At the r2SCAN+rVV10 level, Ba2VSe4(010) surface (space group P21/m) (terminated by Se over Ba2VSe2) shows a surface energy per unit area of 0.42 J/m2.
At the r2SCAN level, the (11-20) facet of calciotantite (CaTa4O11) (terminated by 2 O over half a layer of O, 2 Ta, 2 O, Ta and 2 O) shows a surface energy per unit area of 1.09 J/m2.
At the r2SCAN level, the (010) facet of Ca2Ta2O7 (calcium pyrotantalate) (space group C2/m) (terminated by Ca over 2 O) shows a surface energy per unit area of 0.86 J/m2.
According to r2SCAN, the (31-1) surface of Zr2Ti2N3 (space group C2/m) (ending in Ti over Zr2N3) has a surface energy per unit area of 1.63 J/m2.